crystal; space group; case; theory; remark; result; observed
In3BAs2Sb2; Cm; -; DFT-r2SCAN; -; minimum nearest-neighbour distance 2.084 Å; -
Ru₆GeSi₅; Pmmm; neutral Ru vacancy (V_Ru) (14-fold site), 24 atoms per supercell, pure elements as reference; TPSS; doubtful: it includes the strain energy of another functional's geometry; energy of formation 2.46 eV; -
BaBi2O6; Fddd; (010) surface, 8.1 Å film; DFT-HSE06; -; electron affinity χ 4.61 eV; -
SnGe₁₁Si₂; Cm; neutral interstitial Si (Siᵢ), 42 atoms per supercell, pure elements as reference; DFT (LDA); doubtful: it includes the strain energy of another functional's geometry; energy of formation 2.75 eV; -
Mn2Fe5Co; R3m; -; DFT-PBEsol; -; mean atomic volume 10.0 Å3/atom; -
germanium (Ge); P4₂/mnm; (100)-oriented surface, H-terminated 11.2 Å slab; DFT (LDA); doubtful: it includes the strain energy of another functional's geometry; excess energy per unit surface area vs. the bulk and free H₂ molecules 0.180 J m⁻²; -
CaMgGe; Pnma; (100) surface, 7.4 Å film; MS-PBEl; doubtful: the gap is so narrow that the bands may be crossed or inverted; computed minimum direct band gap 0.089 eV; -
VCoPtPd; I-4m2; -; vdW-DF-cx; doubtful; computed VBM–CBM gap 0.00 eV; -
TiCuAl; P-6m2; neutral Al-on-Cu antisite, 36-atom cell; HISS; -; near-Fermi-level density of states (DOS, window half-width ≈ 0.4 eV) 0.430 states/eV per atom; -
Al₄N₃P; P3m1; -; DFT-r2SCAN; -; formation energy -1.18 eV atom⁻¹; -
Y₈Ge₃TeSe₄; R3̄m; substitutional Br on the Se site (Br_Se) (site 1 of 2), 1/8 substitution; r²SCAN+SOC; doubtful: it includes the strain energy of another functional's geometry; energy of substitution 1.75 eV; -
MnNiGe; Pnma; (001) surface, 10.5 Å film; PET-OMat-S (machine-learned potential); -; surface energy per unit area 1.67 J m⁻²; -
CuAl₂Se₃I; Cm; -; DFT-PBEsol; -; formation energy -0.68 eV atom⁻¹; -
YLuSc2InN5; C2; -; DFT-PBEsol; -; "harmonic mean of the directional hole effective masses 0.433 m0; excess enthalpy over a mechanical mixture of C2 Y₂Sc₂InN₅ and C2 Lu₂Sc₂InN₅ -0.930 meV per atom"; -
Ca₃Pd₂Sn₃; C2/m; (010)-oriented surface, 9.2 Å thick; AM05; doubtful: the cells may differ in a second way, such as a distortion that only some of them made, so their differences needn't come from the stated change; WF 2.20 eV; -
Tl₂CdGeSe₄; I4̄2m; -; LDA (VWN); -; computed VBM–CBM gap 0.62 eV; band gap 1.71 eV (tetragonal)
MoRu₂Ni₂; I4mm; -; r²SCAN+rVV10; -; computed VBM–CBM gap 0.00 eV; -
Ti₄Ir₃; -; (101̄0)-cut slab, t ≈ 13 Å, outermost Ti atoms replaced with Nb; DFT-PBEsol; -; WF 3.92 eV; -
Ca₂Mg₅Y; I4/mmm; (100)-oriented surface, 10.7 Å thick; r²SCAN+D3(BJ)-ATM; -; WF 3.36 eV; -
Co₂Pd₅Ni₄; P2/m; substitutional Al on the Co site (Al_Co), 1/6 substitution; N12; -; "near-Fermi-level density of states (DOS, window half-width ≈ 0.4 eV) 1.327 states/eV per atom; spin polarization near E_F -46.14 %; net μ_spin per cell 17.68 μB; maximum local spin moment 1.770 μB"; -
In2TeSe; P-3m1; sheet, 1 layer; rev-vdW-DF2; -; effective mass of electrons 0.17 m0; -
Mg₆CoNiO₈; P4/mmm; neutral O vacancy (V_O) (next to 5 Mg and 1 Ni), simulation box of 32 atoms; DFT-r2SCAN; -; "average outward breathing displacement of the defect's nearest neighbours 0.002 Å; maximum host-atom displacement 0.229 Å"; -
Ba₃In₃Ga₂; P6₃/mmc; -; r²SCAN+SOC; -; near-Fermi-level density of states (DOS, window half-width ≈ 0.4 eV) 0.476 states/eV per atom; -
Ir₃Si; I4/mcm; (101)-oriented surface, 4.4 Å thick; vdW-DF2; -; near-Fermi-level density of states (DOS, window half-width ≈ 0.2 eV) 1.109 states/eV per atom; -